| Crystal | System | Functional | Shortest nonbonded distance from adsorbate B to surface S [Å] | Largest change in B-F bond length on adsorption [Å] |
|---|---|---|---|---|
| adsorbed BF₃ on an isolated S-deficient MoS₂ monolayer, one out of every 16 upper-face S atoms being absent | molecular adsorption, coverage 0.72 nm⁻² | r2SCAN+rVV10 | 3.05 | 0.005 |